DFT results

Compound, Space group, Functional, Average volume per atom [Å3/atom]
ordered Ba0.3Ca0.7, "C2/m, monoclinic", r2SCAN meta-GGA, 49.1